ScHfMn₄ (#216) by GGA-PBEsol -> mean density of states in a window of roughly ±0.2 eV centred on EF 1.216 states/eV per atom, degree of spin polarisation around EF 41.04 %, maximum site-projected spin moment 0.497 μB
InGaAsSb (#156), +0.5% biaxial strain in the (0001) plane by r²SCAN -> mean density of states in a window of roughly ±0.2 eV centred on EF 0.091 states/eV per atom
TiAlAs (Fdd2), +1.2% biaxial strain in the (001) plane by MS2 -> mean density of states in a window of roughly ±0.2 eV centred on EF 0.340 states/eV per atom
full-Heusler MnCo₂Sb by GGA-PBE (remark: doubtful) -> mean density of states in a window of roughly ±0.2 eV centred on EF 0.310 states/eV per atom, degree of spin polarisation around EF 46.50 %
HfTa₂Nb₂N₅ (#107) by WC -> mean density of states in a window of roughly ±0.2 eV centred on EF 0.356 states/eV per atom
CaTi2ZrO6 (Fm-3m) by DFT-LDA -> mean density of states in a window of roughly ±0.2 eV centred on EF 0.521 states/eV per atom
TiZr₂NbSi₄ (#25) by LAK -> mean density of states in a window of roughly ±0.2 eV centred on EF 0.497 states/eV per atom
Zr3NiSi4 (Pm) by AM05 -> mean density of states in a window of roughly ±0.2 eV centred on EF 0.521 states/eV per atom